| Crystal | Symmetry | Case | Method | Remark | Result |
|---|---|---|---|---|---|
| Ta2Mo3C2N3 | P3m1, trigonal | - | MS-B86bl | doubtful | D(E) averaged from about 0.4 eV below to about 0.4 eV above E_F 0.235 states/eV per atom |
| L21 NbRu2Al | - | bismuth on the niobium site, 25% Bi-doped | r2SCAN+SOC | - | D(E) averaged from about 0.4 eV below to about 0.4 eV above E_F 0.104 states/eV per atom |
| Hf3Ti7Ga3Sb3 | P-62m, hexagonal | - | r2SCAN | - | D(E) averaged from about 0.4 eV below to about 0.4 eV above E_F 0.684 states/eV per atom |
| ScAuGa | P-6m2, hexagonal | cadmium on the gallium site, substitution level 1/12 | r2SCAN | - | D(E) averaged from about 0.4 eV below to about 0.4 eV above E_F 0.441 states/eV per atom |
| Ta2Rh5Ni | Pbam | - | LDA | - | D(E) averaged from about 0.4 eV below to about 0.4 eV above E_F 0.662 states/eV per atom |
| rock-salt TiN | Fm-3m | Ce substituting for Ti, 1 in 16 | PBEsol | - | D(E) averaged from about 0.4 eV below to about 0.4 eV above E_F 0.414 states/eV per atom |
| Ag2ZnF5 | Cc, monoclinic | mercury on the zinc site, substitution level 1/4 | PBEsol | doubtful: the average over energy may be far from the value at the Fermi level itself, and can even change the other way | D(E) averaged from about 0.4 eV below to about 0.4 eV above E_F 0.449 states/eV per atom |
| ScAuIn5 | P4/mmm, tetragonal | neutral scandium antisite on the indium site (12-fold site), 28-site supercell | mBEEF | - | D(E) averaged from about 0.4 eV below to about 0.4 eV above E_F 0.440 states/eV per atom |
| Nb2Ni9Cu | P4/mmm, tetragonal | tungsten on the niobium site, substitution level 1/8 | PBEsol | - | D(E) averaged from about 0.4 eV below to about 0.4 eV above E_F 0.634 states/eV per atom |
| MgZr2In | I4/mmm, tetragonal | neutral hydrogen interstitial defect, 32-site supercell | HSE06 | - | D(E) averaged from about 0.4 eV below to about 0.4 eV above E_F 0.682 states/eV per atom |
| CaHfCu4Al2 | P-6m2, hexagonal | tungsten on the hafnium site, substitution level 1/4 | PBEsol | - | D(E) averaged from about 0.4 eV below to about 0.4 eV above E_F 0.411 states/eV per atom |
| Pb2RuBiO6 | P21/c | - | LDA | not the ground state | D(E) averaged from about 0.4 eV below to about 0.4 eV above E_F 0.466 states/eV per atom; electron spin polarization in an energy window around E_F 1.88 %; largest on-site spin moment 1.115 μB |
| MgWPt2 | P4/mmm, tetragonal | - | HISS | - | D(E) averaged from about 0.4 eV below to about 0.4 eV above E_F 0.371 states/eV per atom |
| ZrCrAlC | P-6m2, hexagonal | - | PBEsol | - | D(E) averaged from about 0.4 eV below to about 0.4 eV above E_F 0.695 states/eV per atom; electron spin polarization in an energy window around E_F 16.36 %; largest on-site spin moment 1.196 μB |
| Ti2TaC2N | P-3m1, trigonal | neutral nitrogen antisite on the carbon site, 24-site supercell | OFR2 | - | D(E) averaged from about 0.4 eV below to about 0.4 eV above E_F 0.365 states/eV per atom |
| BaAuIn2Ge | I4mm | - | BEEF-vdW | - | D(E) averaged from about 0.4 eV below to about 0.4 eV above E_F 0.359 states/eV per atom |
| Hf6Ir5Rh | P-1, triclinic | neutral interstitial hafnium, 24-site supercell | rev-vdW-DF2 | - | D(E) averaged from about 0.4 eV below to about 0.4 eV above E_F 0.519 states/eV per atom |
| CaY3Pt8 | P3m1 | neutral Y-on-Pt antisite (site 4 of 4), 36-atom cell | HSE06 | - | D(E) averaged from about 0.4 eV below to about 0.4 eV above E_F 0.433 states/eV per atom |
| Cd4FeOSe4 | I-4, tetragonal | neutral cadmium vacancy, 30-site supercell | LDA | - | D(E) averaged from about 0.4 eV below to about 0.4 eV above E_F 0.338 states/eV per atom; electron spin polarization in an energy window around E_F -66.88 %; net magnetic moment of the simulation cell (spin only) 14 μB; largest on-site spin moment 3.578 μB |
| Mg3Y3Rh2Zn | P31m | Lu substituting for Y, 1 in 9 | HISS | - | D(E) averaged from about 0.4 eV below to about 0.4 eV above E_F 0.509 states/eV per atom |
| La3Cu | Pnma, orthorhombic | strontium on the lanthanum site (15-fold site), substitution level 1/24 | BEEF-vdW | - | D(E) averaged from about 0.4 eV below to about 0.4 eV above E_F 1.413 states/eV per atom |
| Si6C5Ge | Pm, monoclinic | neutral silicon vacancy (site 1 of 6), 24-site supercell | PBEsol | doubtful: the average over energy may be far from the value at the Fermi level itself, and can even change the other way | D(E) averaged from about 0.4 eV below to about 0.4 eV above E_F 0.081 states/eV per atom |
| Ta3Fe | Pm-3n | neutral Ta-on-Fe antisite, 32-atom cell | PBEsol | - | D(E) averaged from about 0.4 eV below to about 0.4 eV above E_F 0.797 states/eV per atom |
| HfZrCS | R3m, rhombohedral | - | HISS+SOC | - | D(E) averaged from about 0.4 eV below to about 0.4 eV above E_F 0.122 states/eV per atom |